{"compound": "the intermediate in the aqueous cleavage of the Si-B bond of SiH2(OH)-BH3⁻ (a cluster model of boron-doped silicon) by HF2⁻ with NH4⁺", "system": "3 further explicit waters, etchant at 1 mol/L, its parts already together, direct path with no adduct; at this point: with the bond whole", "method": "ωB97M-V/SMD//B3LYP-D4", "Si(central)–B(leaving) Wiberg index": 0.34, "IAO atomic charge at the Si centre [e]": 1.25, "IAO partial charge of the leaving boron atom [e]": -0.36}